Calculated properties

With the study of a defect (r2SCAN, against HSE06's band edges), we obtain for Pt on Sc's site in Y3ScO6 [Ia-3] a ΔHf of the defect at EF = E_VBM + Eg/2 in its most favorable growth limit of 1.46 eV.
With r²SCAN, we obtain for In1 N2 Zr4(110) [#63] an E_vac − EF of 3.04 eV.